Computed values

Formula  Space group  System  Functional  Remark  Result
Zr3Al2  P4/mbm  at 10 GPa  DFT (PBEsol)  -  reflectance at 589 nm 43.95 %; refractive index at 589 nm 3.029; extinction coefficient at 589 nm 2.320; refractive index at 193 nm 1.687; extinction coefficient at 193 nm 1.963
ZrPtGe<sub>2</sub>  P4/nmm, tetragonal  -  DFT (LDA)  -  formation energy -0.72 eV/atom
SrGe<sub>2</sub>Te<sub>3</sub>  P-3m1, trigonal  -  PET-OMat-S (machine-learned potential)  without LO-TO splitting  highest zone-center phonon 152 cm-1
V<sub>3</sub>B<sub>4</sub>  Immm, orthorhombic  pressurized to 6 GPa  r²SCAN-L  -  density of states within about 0.2 eV of the Fermi level 0.405 states/eV per atom
ordered W<sub>0.75</sub>Mo<sub>0.25</sub>O<sub>3</sub>  I4mm, tetragonal  uniaxial strain ∥ [100]: +2.4%  evGW0@r²SCAN  -  calculated smallest direct gap 1.112 eV; median energy of the optical transitions 5.141 eV
TaW<sub>4</sub>MoN<sub>6</sub>  P-6m2, hexagonal  (11-20) plane strained biaxially by -1.5%  DFT (r2SCAN)  -  density of states within about 0.4 eV of the Fermi level 0.461 states/eV per atom; energy relative to the unstrained cell 12.00 meV/atom; mean in-plane stress, positive in tension -12.55 GPa
cubic perovskite silver tantalate  -  -  DFT (r2SCAN)  -  elastic constant C44 69.08 GPa; Poisson's ratio (Hill average) 0.304; longitudinal speed of sound in a polycrystal 6.339 km/s; transverse speed of sound in a polycrystal 3.362 km/s; elastic Debye temperature 483.3 K
Cd3AsCl2Br  Pm  -  MACE-MPA-0 (machine-learned potential)  -  volume 35.3 Å³/atom
L12 niobium trialuminide  -  -  DFT (PBEsol)  -  density of states within about 0.2 eV of the Fermi level 0.548 states/eV per atom; mean Fermi velocity 5.318 10⁵ m/s; shear modulus (Hill average) 69.22 GPa; Young's modulus (Hill average) 176.4 GPa; elastic constant C11 183.8 GPa; elastic constant C12 103.0 GPa
Na<sub>3</sub>LaAs<sub>2</sub>  P-3m1, trigonal  -  PET-MAD-S 1.6 (machine-learned potential)  without LO-TO splitting  highest zone-center phonon 244 cm-1
Ni<sub>2</sub>Cu<sub>4</sub>Al  R3m, rhombohedral  (0001) plane strained biaxially by -2.4%  PET-OMat-S (machine-learned potential)  -  energy relative to the unstrained cell 12.82 meV/atom; mean in-plane stress, positive in tension -7.670 GPa
LuBiK<sub>2</sub>F<sub>8</sub>  P4/mmm, tetragonal  -  SevenNet-0 (machine-learned potential)  -  elastic constant C44 19.46 GPa; Poisson's ratio (Hill average) 0.293; longitudinal speed of sound in a polycrystal 4.279 km/s; transverse speed of sound in a polycrystal 2.315 km/s; elastic Debye temperature 306.4 K
Sr2GaP2O8F2  P21/c  +0.75% biaxial strain in the (001) plane  r²SCAN+D3(BJ)-ATM  -  calculated band gap 0.00 eV
Mo<sub>2</sub>TiVSe<sub>8</sub>  Pmm2, orthorhombic  -  HSE12s  -  largest spin moment on one atom 1.647 μB
ordered Cd<sub>0.5</sub>Zn<sub>0.5</sub>S<sub>0.5</sub>Se<sub>0.5</sub>  P2/m, monoclinic  -  DFT (r2SCAN)  -  volume 19.7 Å³/atom
HfV<sub>2</sub>SSe<sub>5</sub>  P3m1, trigonal  at the lattice parameters of HfZr<sub>2</sub>SSe<sub>5</sub>  r²SCAN+D3(BJ)  -  density of states within about 0.2 eV of the Fermi level 0.507 states/eV per atom; spin polarisation near the Fermi level 76.12 %; largest spin moment on one atom 1.583 μB
Mg<sub>2</sub>Sc<sub>2</sub>Hf  I4/mmm, tetragonal  -  DFT (LDA)  -  calculated band gap 0.00 eV
Nb6AlPb  Pm-3  -  SCAN  -  calculated band gap 0.00 eV
W<sub>2</sub>VTaS<sub>8</sub>  Imm2, orthorhombic  -  rev-vdW-DF2  -  magnetic moment 0.09 μB/atom
Fe2PtMnNi4  P4/mmm  -  MACE-MPA-0 (machine-learned potential)  -  elastic constant C44 124.6 GPa; Poisson's ratio (Hill average) 0.297; longitudinal speed of sound in a polycrystal 5.390 km/s; transverse speed of sound in a polycrystal 2.895 km/s; elastic Debye temperature 419.4 K
Cs<sub>2</sub>SnPbSe<sub>6</sub>  P1, triclinic  biaxially strained by +2% in the (001) plane, cell otherwise fixed  DFT (r2SCAN)  -  mean distance to the nearest neighbour 2.790 Å; shortest distance from Se to its first shell of neighbours 2.391 Å; longest distance from Se to its first shell of neighbours 2.855 Å
MnRh<sub>2</sub>SO<sub>8</sub>  P2/m, monoclinic  -  OFR2  doubtful: it includes the strain energy of another functional's geometry  formation energy -0.99 eV/atom
YPd<sub>5</sub>Al<sub>4</sub>  P4/mmm, tetragonal  uniaxial strain ∥ [100]: +1.5%  hybrid DFT (HSE06)  -  volume 15.5 Å³/atom
Mo2TiN  P63/mmc  -  SevenNet-0 (machine-learned potential)  -  shear modulus (Hill average) 40.93 GPa; Young's modulus (Hill average) 116.2 GPa; elastic constant C11 314.0 GPa; elastic constant C12 227.8 GPa; elastic constant C13 185.3 GPa; elastic constant C33 332.3 GPa